Simulation summary

1. monoclinic ordered Sc0.6In0.4N (100) in C2/m, no. 12, 14.0 Å film: DFT (PBE) surface formation energy 2.1 J/m^2
2. antifluorite Li2O (111), 10.6 Å film: WC (remark: doubtful: it includes the strain energy of another functional's geometry) surface formation energy 0.6 J/m^2
3. wurtzite CdS in P63mc, (11-20) surface, 4.2 Å film: DFT (PBE) surface formation energy 0.3 J/m^2
4. trigonal CdAs2O6 (11-20) in P-31m, no. 162, 4.9 Å film: AM05 (remark: doubtful: it includes the strain energy of another functional's geometry) surface formation energy 0.8 J/m^2
5. orthorhombic iron boride FeB (001) in Pnma, no. 62, 3.9 Å film: DFT-LDA surface formation energy 3.6 J/m^2
6. tetragonal CsAuBr3 (100), 4.0 Å film: PET-OMat-S (machine-learned potential) surface formation energy 0.1 J/m^2
7. orthorhombic tantalum niobium nitride Ta2NbN3 (010) in Amm2, no. 38, 7.3 Å film: DFT (PBE) (remark: doubtful: it includes the strain energy of another functional's geometry) surface formation energy 3.1 J/m^2
8. Hg3S2Se in Cm, (010) surface, 12.6 Å film: PET-MAD-S 1.6 (machine-learned potential) surface formation energy 0.2 J/m^2
9. TiMoC in I-4m2, (100) surface, 8.5 Å film: DFT-LDA (remark: doubtful: it includes the strain energy of another functional's geometry) surface formation energy 2.6 J/m^2
10. monoclinic tantalum tungsten silicide TaWSi4 (100) in C2/m, no. 12, 12.0 Å film: DFT (PBE) (remark: doubtful: it includes the strain energy of another functional's geometry) surface formation energy 2.3 J/m^2
11. L10-ordered MnGa (110), 9.6 Å film: AM05 (remark: doubtful: it includes the strain energy of another functional's geometry) surface formation energy 1.8 J/m^2
12. tetragonal LaSbTe (100) in P4/nmm, no. 129, 6.6 Å film: DFT (PBEsol) (remark: doubtful: it includes the strain energy of another functional's geometry) surface formation energy 1.0 J/m^2
13. gamma-CuBr (110), 11.9 Å film: PET-OMAD-S (machine-learned potential) surface formation energy 0.0 J/m^2
14. trigonal magnesium tin nitride MgSnN2 (11-20) in P3m1, no. 156, 3.4 Å film: DFT (PBEsol) surface formation energy 1.3 J/m^2
15. rhombohedral potassium indium sulfide KInS2 (11-20) in R-3m, no. 166, 7.8 Å film: DFT (r2SCAN) surface formation energy 0.3 J/m^2
16. beta-Si3N4 in P63/m, (0001) surface, 5.8 Å film: r2SCAN+D3(BJ) surface formation energy 3.1 J/m^2 [observed: Si3N4 (phase not stated): mean surface energy = 1.8 J/m² (clean powder surface)]
17. cubic LiRuGa2 intermetallic in Fm-3m, no. 225, (110) facet, 6.4 Å film: DFT (r2SCAN) (remark: doubtful: it includes the strain energy of another functional's geometry) surface formation energy 1.2 J/m^2
18. tetragonal tin sulfide SnS2 (110) in I-42d, no. 122, 13.6 Å film: MS2 (remark: doubtful: it includes the strain energy of another functional's geometry) surface formation energy 0.6 J/m^2
19. trigonal gallium indium nitride Ga2InN3 (10-10) in P-3m1, no. 164, 8.0 Å film: PET-MAD-S 1.6 (machine-learned potential) surface formation energy 2.2 J/m^2
20. Ta2O5 in Cmmm, (110) surface, 11.1 Å film: DFT (PBEsol) surface formation energy 0.7 J/m^2
21. rhombohedral MgSiP2 (10-10) in R-3m, no. 166, 5.1 Å film: PET-OMat-S (machine-learned potential) surface formation energy 0.8 J/m^2
22. NiAs-type PtBi (10-10) in P6_3/mmc, no. 194, 11.3 Å film: DFT (PBEsol) surface formation energy 0.7 J/m^2
23. tetragonal ruthenium oxide RuO2 (100) in P4_2/mnm, no. 136, 4.5 Å film: SevenNet-0 (machine-learned potential) surface formation energy 1.3 J/m^2
24. fcc Co (001), 8.8 Å film: DFT (PBEsol) surface formation energy 2.9 J/m^2 [observed: Co (Fm-3m): mean surface energy = 2.282 J/m² (high temperature, near melting point)]
25. trigonal MoSiC2 (11-20) in P3m1, no. 156, 7.8 Å film: PET-MAD-S 1.6 (machine-learned potential) surface formation energy 1.9 J/m^2
26. monoclinic ordered Ge0.5Si0.5O2 (001) in P2_1, no. 4, 21.1 Å film: MACE-MPA-0 (machine-learned potential) surface formation energy 1.4 J/m^2
27. monoclinic RuCo intermetallic in P2/m, no. 10, (001) facet, 12.7 Å film: PW91 (remark: doubtful: it includes the strain energy of another functional's geometry) surface formation energy 2.4 J/m^2
28. tetragonal MnFeCo intermetallic in I4mm, no. 107, (100) facet, 4.2 Å film: DFT (PBEsol) surface formation energy 2.8 J/m^2
29. orthorhombic WMo2 intermetallic in Fmmm, no. 69, (010) facet, 6.7 Å film: DFT-LDA (remark: doubtful: it includes the strain energy of another functional's geometry) surface formation energy 3.4 J/m^2
30. B31 NiSi (100), 10.4 Å film: DFT (r2SCAN) surface formation energy 2.3 J/m^2
31. orthorhombic tungsten niobium oxide WNbO4 (010) in Cmmm, no. 65, 10.6 Å film: optB88-vdW (remark: doubtful: it includes the strain energy of another functional's geometry) surface formation energy 1.6 J/m^2
32. tetragonal nickel thallium sulfide Ni2TlS2 (101) in I4/mmm, no. 139, 10.7 Å film: DFT (PBEsol) surface formation energy 0.5 J/m^2